Calculated properties

With r²SCAN, we obtain for a neutral He interstitial in TiNbAlC (P-6m2) (32-atom cell) a density of states within about 0.4 eV of the Fermi energy of 0.325 states/eV per atom.